r²SCAN+rVV10 gives Hf5Sn3 [P63/mcm] a shear modulus of 56 GPa and a Young's modulus of 146 GPa.

r2SCAN meta-GGA predicts that tetragonal H1 La1 Mg1 Sn1 [P4/nmm] has a shear modulus of 43 GPa and a Young's modulus of 104 GPa.